Crystal; Space group; System; Functional; Result
ordered CuI0.75Cl0.25; No. 215; -; PET-OMAD-S (machine-learned potential); V/N 24.3 Å^3/atom
2H-ZnS; -; uniaxial [0001] strain of -2%; GGA-PBEsol; mean transverse normal strain 0.521 %